Simulation summary

According to r2SCAN-D4//ωB97X-D3(BJ), the gas-phase dissociative ionization e⁻ + TaEtCl3 → TaCl3⁺ + C2H5 + 2 e⁻ (remark: not checked against measurements) has a reaction threshold energy from thermochemistry at 0 K of 10.06 eV. At the CCSD(T)//ωB97X-D3(BJ) level, ion-pair production in the gas phase (e + GeCl3I → GeCl3⁺ + I⁻ + e) (remark: not checked against measurements) shows a reaction threshold energy from thermochemistry at 0 K of 8.04 eV. According to ωB97M-V//ωB97X-D3(BJ), the gas-phase EI fragmentation ClCN + e⁻ → [CCl]⁺ + N + 2e⁻ (parent molecule: cyanogen chloride) has a reaction threshold energy from thermochemistry at 0 K of 16.70 eV. According to PBE0-D3(BJ)//ωB97X-D3(BJ), the gas-phase dissociative ionization e⁻ + RuClBr3 → RuBr3 + Cl⁺ + 2 e⁻ (remark: not checked against measurements) has a reaction threshold energy from thermochemistry at 0 K of 15.50 eV. According to ωB97M-V//ωB97X-D3(BJ), the gas-phase dissociative electron attachment e⁻ + Rh(iPr-amd)(CO)2 → Rh(CO)2 + iPr-amd⁻ (iPr-amd: N,N'-diisopropylacetamidinato) (remark: not checked against measurements) has a reaction threshold energy from thermochemistry at 0 K of 2.05 eV. At the r2SCAN-D4//ωB97X-D3(BJ) level, the gas-phase dissociative ionization e⁻ + GeCl3(OiPr) → GeCl3⁺ + OiPr + 2 e⁻ (remark: not checked against measurements) shows a reaction threshold energy from thermochemistry at 0 K of 12.05 eV. At the PBE0-D3(BJ)//ωB97X-D3(BJ) level, the gas-phase ion-pair formation e⁻ + RhMeF → RhMe⁺ + F⁻ + e⁻ (remark: not checked against measurements) shows a reaction threshold energy from thermochemistry at 0 K of 8.40 eV. According to B2GP-PLYP-D3(BJ)//ωB97X-D3(BJ), the gas-phase dissociative ionization e⁻ + EtCpH → EtCp + H⁺ + 2 e⁻ (parent molecule: 1-ethylcyclopentadiene) (remark: this method's mean absolute error is over its lab check's limit) has a reaction threshold energy from thermochemistry at 0 K of 16.94 eV. According to CCSD(T)//ωB97X-D3(BJ), the fragmentation of an isolated Sc(SH)3 molecule into Sc(SH)2⁻ and SH upon electron attachment (remark: not checked against measurements) has a reaction threshold energy from thermochemistry at 0 K of 2.47 eV. At the ωB97M-V//ωB97X-D3(BJ) level, the gas-phase dissociative electron attachment e⁻ + SnOF → SnO + F⁻ (remark: not checked against measurements) shows a reaction threshold energy from thermochemistry at 0 K of -0.22 eV. According to B2GP-PLYP-D3(BJ)//ωB97X-D3(BJ), the gas-phase dissociative electron attachment e⁻ + BMe2(OtBu) → BMe2⁻ + OtBu (remark: not checked against measurements) has a reaction threshold energy from thermochemistry at 0 K of 5.82 eV. At the r2SCAN-D4//ωB97X-D3(BJ) level, the AlI3⁺ + AlI3⁻ ion-pair channel in electron collisions with gas-phase [AlI3]2 (remark: not checked against measurements) shows a reaction threshold energy from thermochemistry at 0 K of 8.30 eV. At the B2GP-PLYP-D3(BJ)//ωB97X-D3(BJ) level, the dissociative attachment process e + C2F5CH2OH → H⁻ + CF3CF2CH2O in the gas phase (parent molecule: 2,2,3,3,3-pentafluoro-1-propanol) (remark: not checked against measurements) shows a reaction threshold energy from thermochemistry at 0 K of 3.94 eV. According to PBE0-D3(BJ)//ωB97X-D3(BJ), the gas-phase dissociative electron attachment e⁻ + CH3CHF2 → CHF2⁻ + CH3 (parent molecule: 1,1-difluoroethane) (remark: not checked against measurements) has a reaction threshold energy from thermochemistry at 0 K of 3.51 eV. According to ωB97M-V//ωB97X-D3(BJ), the gas-phase dissociative electron attachment e⁻ + As(OEt) → As⁻ + OEt (remark: not checked against measurements; a structure keeps a stray imaginary mode) has a reaction threshold energy from thermochemistry at 0 K of 1.88 eV. At the B2GP-PLYP-D3(BJ)//ωB97X-D3(BJ) level, the gas-phase ion-pair formation e⁻ + GeH2(NH2) → GeH2⁺ (as loosely held pieces) + NH2⁻ + e⁻ (remark: not checked against measurements) shows a reaction threshold energy from thermochemistry at 0 K of 10.67 eV. According to PBE0-D3(BJ)//ωB97X-D3(BJ), the gas-phase dissociative ionization e⁻ + Hf(NH2)2(NMe2) → Hf(NH2)2 + NMe2⁺ + 2 e⁻ (remark: not checked against measurements; the spin-orbit correction may lower a closed shell slightly too much; a ground state's spin is unsure; the ion is taken intact, though it has a lower isomer) has a reaction threshold energy from thermochemistry at 0 K of 12.54 eV. At the r2SCAN-D4//ωB97X-D3(BJ) level, the gas-phase dissociative ionization e⁻ + GeF4(OMe2) → GeF3(OMe2)⁺ + F + 2 e⁻ (remark: not checked against measurements) shows a reaction threshold energy from thermochemistry at 0 K of 12.28 eV. According to ωB97M-V//ωB97X-D3(BJ), ion-pair production in the gas phase (e + BrNO → NBr⁺ + O⁻ + e) (remark: not checked against measurements) has a reaction threshold energy from thermochemistry at 0 K of 14.44 eV. According to ωB97M-V//ωB97X-D3(BJ), the gas-phase ion-pair formation e⁻ + Mo(iPr)Cl5 → Mo(iPr)Cl4⁺ (rearranged) + Cl⁻ + e⁻ (remark: not checked against measurements) has a reaction threshold energy from thermochemistry at 0 K of 5.20 eV. At the r2SCAN-D4//ωB97X-D3(BJ) level, the gas-phase dissociative ionization e⁻ + InMe3(NHMe2) → InMe3⁺ + HNMe2 + 2 e⁻ (remark: not checked against measurements) shows a reaction threshold energy from thermochemistry at 0 K of 8.58 eV. According to r2SCAN-D4//ωB97X-D3(BJ), the gas-phase dissociative electron attachment e⁻ + Hf(SiMe3)Cl3 → HfCl3 + SiMe3⁻ (remark: not checked against measurements) has a reaction threshold energy from thermochemistry at 0 K of 1.84 eV. At the PBE0-D3(BJ)//ωB97X-D3(BJ) level, the gas-phase dissociative electron attachment e⁻ + NiF(dmamp) → Ni(dmamp)⁻ + F (dmamp: 1-dimethylamino-2-methyl-2-propoxo) (remark: not checked against measurements; a ground state's spin is unsure) shows a reaction threshold energy from thermochemistry at 0 K of 4.90 eV. At the r2SCAN-D4//ωB97X-D3(BJ) level, the gas-phase dissociative ionization e⁻ + AsH2(NHtBu) → AsH(NHtBu) + H⁺ + 2 e⁻ (remark: not checked against measurements) shows a reaction threshold energy from thermochemistry at 0 K of 16.34 eV. At the PBE0-D3(BJ)//ωB97X-D3(BJ) level, the gas-phase dissociative ionization e⁻ + CF3CH2OH → CF3⁺ + CH2OH + 2 e⁻ (parent molecule: 2,2,2-trifluoroethanol) shows a reaction threshold energy from thermochemistry at 0 K of 12.97 eV. According to r2SCAN-D4//ωB97X-D3(BJ), the dissociative attachment process e + SiS2 → S⁻ + SiS in the gas phase (remark: not checked against measurements) has a reaction threshold energy from thermochemistry at 0 K of 1.58 eV. According to ωB97M-V//ωB97X-D3(BJ), the gas-phase dissociative electron attachment e⁻ + Nb(NtBu)(NEt2)2 → Nb(NEt2)2⁻ + NtBu (remark: not checked against measurements; the double hybrid and the other functionals disagree) has a reaction threshold energy from thermochemistry at 0 K of 5.03 eV. According to PBE0-D3(BJ)//ωB97X-D3(BJ), gas-phase negative ion formation via e⁻ + IF4 → IF3⁻ + F (remark: not checked against measurements) has a reaction threshold energy from thermochemistry at 0 K of -0.81 eV. According to PBE0-D3(BJ)//ωB97X-D3(BJ), the SiCl3⁺ + NH3 + 2e⁻ channel in electron ionization of gas-phase SiCl3(NH3) (remark: not checked against measurements) has a reaction threshold energy from thermochemistry at 0 K of 8.31 eV. According to CCSD(T)//ωB97X-D3(BJ), the gas-phase dissociative ionization e⁻ + PH2(OEt) → PH2⁺ + OEt + 2 e⁻ (remark: not checked against measurements; a structure keeps a stray imaginary mode) has a reaction threshold energy from thermochemistry at 0 K of 13.18 eV. According to ωB97M-V//ωB97X-D3(BJ), the gas-phase dissociative electron attachment e⁻ + HfF4(OMe2) → HfF3(OMe2) + F⁻ (remark: not checked against measurements) has a reaction threshold energy from thermochemistry at 0 K of 3.71 eV. At the ωB97M-V//ωB97X-D3(BJ) level, the gas-phase dissociative electron attachment e⁻ + Si(allyl)Cl3 → Si(allyl)Cl2⁻ (rearranged) + Cl (remark: not checked against measurements) shows a reaction threshold energy from thermochemistry at 0 K of 2.39 eV.